Simulation summary

| formula | symmetry | system | functional | remark | result |
|---|---|---|---|---|---|
| Be3SnS3Se | Pmm2 | - | WC | doubtful: the gap is so narrow that the bands may be inverted | orientationally averaged effective hole mass (harmonic average) 0.431 m_e |
| ordered Ba0.5Sr0.25Ca0.25Se0.75S0.25 | C2/m | ordering with C2/m symmetry, 50% of pairs unlike | DFT (PBEsol) | - | orientationally averaged effective hole mass (harmonic average) 0.461 m_e; energy relative to the Pm ordering 8.950 meV per atom |
| CaCu2GeSe4 | I-4 | - | DFT (PBEsol) | doubtful: the gap is so narrow that the bands may be inverted | orientationally averaged effective hole mass (harmonic average) 0.222 m_e |
| cesium tetrathioarsenate | I-43m | - | DFT-LDA | - | orientationally averaged effective hole mass (harmonic average) 2.459 m_e |
| Sr2Ca2SiGe | Imma | -3% biaxial strain in the (001) plane | GLLB-SC | - | orientationally averaged effective hole mass (harmonic average) 0.390 m_e |
| Al3Ga4As7 | R3 | at 2 gigapascals | DFT-LDA | doubtful: the result may owe much to the strain of another method's geometry | orientationally averaged effective hole mass (harmonic average) 0.151 m_e |
| Na2PtS2 | Immm | +0.8% uniaxial strain along [010] | optPBE-vdW | - | orientationally averaged effective hole mass (harmonic average) 1.226 m_e; E_strain 0.212 meV per atom; longitudinal stress in uniaxial tension (+) or compression (−) 0.568 GPa |
| ordered PbS0.25Se0.75 | Cmmm | - | HSE06 hybrid DFT | doubtful | orientationally averaged effective hole mass (harmonic average) 0.131 m_e |
| ordered Ge1.5Si1.5N4 | R3 | +3% [0001] uniaxial strain | DFT-LDA | doubtful | orientationally averaged effective hole mass (harmonic average) 1.284 m_e |
| double perovskite BYNO | - | +1% [111] uniaxial strain | DFT-LDA | doubtful | orientationally averaged effective hole mass (harmonic average) 1.379 m_e |
| CsRbO2 | C2/c | - | DFT (PBEsol) | - | orientationally averaged effective hole mass (harmonic average) 4.254 m_e |
| C5H7Br2N5 | Pnma | - | r2SCAN+D3(BJ) | doubtful | orientationally averaged effective hole mass (harmonic average) 2.184 m_e |